DFT results

Task: estimate the MS-B86bl result for tetragonal RuCoNiAl3 in P4mm.
Answer: formation energy from the elements -0.69 eV atom⁻¹

Q: What does rVV10 give for orthorhombic NaSnCl3 (sodium tin trichloride) in Cmc21?
A: The formation energy from the elements is -1.50 eV atom⁻¹.

Task: estimate the MACE-MPA-0 (machine-learned potential) result for tetragonal ScZrTe in P4/nmm.
Answer: formation energy from the elements -0.74 eV atom⁻¹

Q: What does r2SCAN give for MgAgTe2 in Amm2?
A: The formation energy from the elements is -0.46 eV atom⁻¹.

Task: estimate the vdW-DF3-opt2 result for hexagonal Cu5Si (pentacopper silicide) in P-62m (remark: doubtful: it includes the strain energy of another functional's geometry).
Answer: formation energy from the elements -0.04 eV atom⁻¹

Q: What does r2SCAN give for orthorhombic Li2SiS3 in Cmc21?
A: The formation energy from the elements is -1.23 eV atom⁻¹.

Task: estimate the LDA result for tetragonal YScNb2O8 in I-4 (remark: doubtful: it includes the strain energy of another functional's geometry).
Answer: formation energy from the elements -3.51 eV atom⁻¹

Q: What does PBEsol give for cubic RhIn2 in Fm-3m?
A: The formation energy from the elements is -0.29 eV atom⁻¹.

Task: estimate the N12 result for PtAg3 in C2/m.
Answer: formation energy from the elements -0.01 eV atom⁻¹

Task: estimate the LAK result for HfGaAl in P4/nmm (remark: doubtful: it includes the strain energy of another functional's geometry).
Answer: formation energy from the elements -0.40 eV atom⁻¹

Task: estimate the r2SCAN result for trigonal Ga3AlN2P2 in P3m1.
Answer: formation energy from the elements -0.39 eV atom⁻¹

Task: estimate the PBEsol result for trigonal In4Al2N5As in P3m1.
Answer: formation energy from the elements -0.24 eV atom⁻¹

Task: estimate the LDA result for trigonal Ge2SSe2Te in P3m1.
Answer: formation energy from the elements -0.14 eV atom⁻¹

Q: What does LDA give for tetragonal Au2CuSn in P4/mmm?
A: The formation energy from the elements is 0.01 eV atom⁻¹.

Q: What does r2SCAN give for rhombohedral Ga2Al2BAs5 in R3m?
A: The formation energy from the elements is -0.32 eV atom⁻¹.

Q: What does r2SCAN give for trigonal KPbIrH6 in P3m1?
A: The formation energy from the elements is -0.21 eV atom⁻¹.

Task: estimate the PET-OMAD-S+D3(BJ) (machine-learned potential) result for trigonal GaAlTeS in P3m1.
Answer: formation energy from the elements -0.52 eV atom⁻¹

Q: What does SevenNet-l3i5 (machine-learned potential) give for cubic Ta3Ag in Pm-3n?
A: The formation energy from the elements is 0.26 eV atom⁻¹.

Q: What does r2SCAN give for trigonal BeHgZnS3 in P3m1?
A: The formation energy from the elements is -0.70 eV atom⁻¹.

Q: What does HSE06+D3(BJ) give for tetragonal Cu2VTe4 in P-42m?
A: The formation energy from the elements is -0.08 eV atom⁻¹.

Task: estimate the r2SCAN result for orthorhombic Sc2NiSb in Amm2.
Answer: formation energy from the elements -0.73 eV atom⁻¹

When CrB2 (P6/mmm) is measured, the formation enthalpy is -130 kJ/mol (298 K).
Task: estimate the RPA@r2SCAN result for rhombohedral CrB2 (chromium diboride) in R-3m.
Answer: formation energy from the elements -0.36 eV atom⁻¹

Q: What does SG4 give for rhombohedral Mg2Cu3Ge in R-3m?
A: The formation energy from the elements is -0.21 eV atom⁻¹.

Q: What does vdW-DF-cx give for CuHf2Sb3 in P-4m2?
A: The formation energy from the elements is -0.34 eV atom⁻¹.